According to rev-vdW-DF2, the band of the symmetric C-H stretch of CH2 bonded to two C (mixed with the symmetric C-H stretch of CH3 bonded to C; one mode per cell) at the reacting site after the step O-H* + O-Si(nPr)Cl2* → (O)2Si(nPr)Cl* + HCl (earlier: Si(nPr)Cl3 binds at O-H and loses Cl as HCl) on amorphous SiO2 surface with 4.1 OH groups per nm² (1.5 nm² cell) (remark: such values missed their lab check in r2SCAN+rVV10; one small patch, and a learned potential made the glass; the product may have lower forms) has a harmonic wavenumber of 2944 cm-1.